Calculated properties

HSE06 ΔSCF on r2SCAN+rVV10 geometries run on bare AlN(10-10), surface Al atom (bonded to 3 N, and to Ru of the adsorbate; 0.3 Å above the adsorbate-free surface's top heavy atom) beside intact adsorbed Ru(EtCp)2, coverage 0.59 per nm² (remark: its lab check passed, but had no case like this; partly dissociated, with a bond stretched by over 18%) finished: ΔBE(Al 2p3/2) vs. the substrate peak = 0.22 eV